DFT results

With r²SCAN, we obtain for CaPd₄Si₃ (P4/mmm) a unscreened plasma energy of free electrons of 4.90 eV, a least unscreened plasma energy over polarisations of 3.77 eV, a lowest plasmon of 13.46 eV, a plasmonic quality −ε1/ε2 at 633 nm of 0.84, a sunlight absorbed by an opaque piece of 33 % and a daylight through a 10 nm film of 36 %.

Calculations on full-Heusler Fe₂TaGa with r²SCAN yield a unscreened plasma energy of free electrons of 3.08 eV, a lowest plasmon of 20.41 eV, a sunlight absorbed by an opaque piece of 48 %, a daylight through a 10 nm film of 26 % and a mean interband ε2 from 800 to 2500 nm of 30.

Calculations on Sc₃Cu₄Ga₄ (Immm) with r²SCAN yield a unscreened plasma energy of free electrons of 3.90 eV, a least unscreened plasma energy over polarisations of 3.67 eV, a lowest plasmon of 14.33 eV, a plasmonic quality −ε1/ε2 at 633 nm of 0.17, a sunlight absorbed by an opaque piece of 41 % and a daylight through a 10 nm film of 28 %.

With r²SCAN, we obtain for VNi₉Si₂ (P4/mmm) a unscreened plasma energy of free electrons of 2.07 eV, a least unscreened plasma energy over polarisations of 1.30 eV, a lowest plasmon of 19.48 eV, a plasmonic quality −ε1/ε2 at 633 nm of 0.29, a sunlight absorbed by an opaque piece of 34 % and a daylight through a 10 nm film of 14 %.

With r²SCAN, we obtain for Hf₂V₃Ga (R-3m) a unscreened plasma energy of free electrons of 3.67 eV, a lowest plasmon of 18.45 eV, a plasmonic quality −ε1/ε2 at 633 nm of 0.08, a sunlight absorbed by an opaque piece of 42 %, a daylight through a 10 nm film of 24 % and a mean interband ε2 from 800 to 2500 nm of 39.

With r²SCAN, we obtain for Zr₆PdSb₂ (P-62m) a unscreened plasma energy of free electrons of 3.21 eV, a least unscreened plasma energy over polarisations of 1.79 eV, a lowest plasmon of 16.54 eV, a sunlight absorbed by an opaque piece of 44 %, a daylight through a 10 nm film of 24 % and a width of hyperbolic range of 0.00 eV.

With r²SCAN, we obtain for PdCuAuAl (F-43m) a unscreened plasma energy of free electrons of 8.66 eV, a lowest plasmon of 15.17 eV, a plasmonic quality −ε1/ε2 at 633 nm of 2.9, a sunlight absorbed by an opaque piece of 21 %, a daylight through a 10 nm film of 53 % and a mean interband ε2 from 800 to 2500 nm of 2.6.

Calculations on V₅W₆Mo (Immm) with r²SCAN yield a unscreened plasma energy of free electrons of 6.89 eV, a least unscreened plasma energy over polarisations of 6.69 eV, a lowest plasmon of 16.33 eV, a sunlight absorbed by an opaque piece of 35 %, a daylight through a 10 nm film of 18 % and a width of hyperbolic range of 0.00 eV.

Calculations on CaIr₂Ga₂ (I4/mmm) with r²SCAN yield a unscreened plasma energy of free electrons of 4.74 eV, a least unscreened plasma energy over polarisations of 4.41 eV, a lowest plasmon of 14.19 eV, a sunlight absorbed by an opaque piece of 41 %, a daylight through a 10 nm film of 20 % and a width of hyperbolic range of 0.00 eV.

Calculations on Sr2MgZn3Ga4 (P-4m2) with r²SCAN yield a unscreened plasma energy of free electrons of 5.64 eV, a least unscreened plasma energy over polarisations of 5.32 eV, a lowest plasmon of 12.20 eV, a plasmonic quality −ε1/ε2 at 633 nm of 0.33, a sunlight absorbed by an opaque piece of 36 % and a daylight through a 10 nm film of 28 %.

With r²SCAN, we obtain for Ac₂Ni₂In (Cmmm) a unscreened plasma energy of free electrons of 3.94 eV, a least unscreened plasma energy over polarisations of 2.83 eV, a lowest plasmon of 11.22 eV, a plasmonic quality −ε1/ε2 at 633 nm of 0.19, a sunlight absorbed by an opaque piece of 39 % and a daylight through a 10 nm film of 23 %.

Calculations on BaRhIn₃Sn (Pmma) with r²SCAN yield a unscreened plasma energy of free electrons of 3.32 eV, a least unscreened plasma energy over polarisations of 3.01 eV, a lowest plasmon of 11.65 eV, a plasmonic quality −ε1/ε2 at 633 nm of 0.12, a sunlight absorbed by an opaque piece of 42 % and a daylight through a 10 nm film of 21 %.

With r²SCAN, we obtain for zirconium disilicide (Fddd) a unscreened plasma energy of free electrons of 5.53 eV, a least unscreened plasma energy over polarisations of 5.24 eV, a lowest plasmon of 18.42 eV, a sunlight absorbed by an opaque piece of 43 %, a daylight through a 10 nm film of 20 % and a width of hyperbolic range of 0.00 eV.

With r2SCAN+rVV10, we obtain for Ba₂Cu₂Ga (R-3m) a unscreened plasma energy of free electrons of 3.79 eV, a least unscreened plasma energy over polarisations of 2.34 eV, a lowest plasmon of 8.87 eV, a plasmonic quality −ε1/ε2 at 633 nm of 0.33, a sunlight absorbed by an opaque piece of 44 % and a daylight through a 10 nm film of 42 %.

With r²SCAN, we obtain for Ca₃Sn₅ (Cmcm) a unscreened plasma energy of free electrons of 3.20 eV, a least unscreened plasma energy over polarisations of 2.79 eV, a lowest plasmon of 12.73 eV, a plasmonic quality −ε1/ε2 at 633 nm of 0.12, a sunlight absorbed by an opaque piece of 39 % and a daylight through a 10 nm film of 17 %.

With r²SCAN, we obtain for Y6Cu2Au (Immm) a unscreened plasma energy of free electrons of 1.86 eV, a least unscreened plasma energy over polarisations of 1.55 eV, a lowest plasmon of 12.22 eV, a plasmonic quality −ε1/ε2 at 633 nm of 0.40, a sunlight absorbed by an opaque piece of 41 % and a daylight through a 10 nm film of 30 %.

Calculations on NaCl-type dysprosium monoselenide with r²SCAN yield a unscreened plasma energy of free electrons of 6.68 eV, a lowest plasmon of 2.82 eV, a width of clear window above plasmon of 0.00 eV, a plasmonic quality −ε1/ε2 at 633 nm of 3.0, a sunlight absorbed by an opaque piece of 27 % and a daylight through a 10 nm film of 78 %.

With r²SCAN, we obtain for LaNiGaN (P4/nmm) a unscreened plasma energy of free electrons of 3.83 eV, a least unscreened plasma energy over polarisations of 3.19 eV, a lowest plasmon of 11.14 eV, a sunlight absorbed by an opaque piece of 58 %, a daylight through a 10 nm film of 45 % and a width of hyperbolic range of 0.00 eV.

Calculations on La₅Ru₂Ge (I4/mcm) with r²SCAN yield a unscreened plasma energy of free electrons of 2.34 eV, a least unscreened plasma energy over polarisations of 2.22 eV, a lowest plasmon of 11.30 eV, a sunlight absorbed by an opaque piece of 40 %, a daylight through a 10 nm film of 17 % and a width of hyperbolic range of 0.00 eV.

Calculations on La₃Rh₂Si₄ (C2/m) with r²SCAN yield a unscreened plasma energy of free electrons of 3.07 eV, a least unscreened plasma energy over polarisations of 2.14 eV, a lowest plasmon of 14.20 eV, a sunlight absorbed by an opaque piece of 47 %, a daylight through a 10 nm film of 33 % and a width of hyperbolic range of 0.00 eV.

Calculations on Li2PdIn (F-43m) with r²SCAN yield a unscreened plasma energy of free electrons of 7.34 eV, a lowest plasmon of 6.99 eV, a plasmonic quality −ε1/ε2 at 633 nm of 3.9, a sunlight absorbed by an opaque piece of 18 %, a daylight through a 10 nm film of 60 % and a mean interband ε2 from 800 to 2500 nm of 23.

Calculations on diiron arsenide (P4/nmm) with r²SCAN yield a unscreened plasma energy of free electrons of 3.97 eV, a least unscreened plasma energy over polarisations of 2.56 eV, a plasmonic quality −ε1/ε2 at 633 nm of 0.09, a sunlight absorbed by an opaque piece of 43 %, a daylight through a 10 nm film of 30 % and a mean interband ε2 from 800 to 2500 nm of 33.

With r²SCAN, we obtain for TbNiBC (P4/nmm) a unscreened plasma energy of free electrons of 3.37 eV, a least unscreened plasma energy over polarisations of 3.18 eV, a lowest plasmon of 14.40 eV, a sunlight absorbed by an opaque piece of 50 %, a daylight through a 10 nm film of 27 % and a width of hyperbolic range of 0.00 eV.

With r²SCAN, we obtain for Sc3PtGe3 (C2/m) a unscreened plasma energy of free electrons of 2.64 eV, a least unscreened plasma energy over polarisations of 2.34 eV, a lowest plasmon of 16.06 eV, a sunlight absorbed by an opaque piece of 49 %, a daylight through a 10 nm film of 29 % and a width of hyperbolic range of 0.00 eV.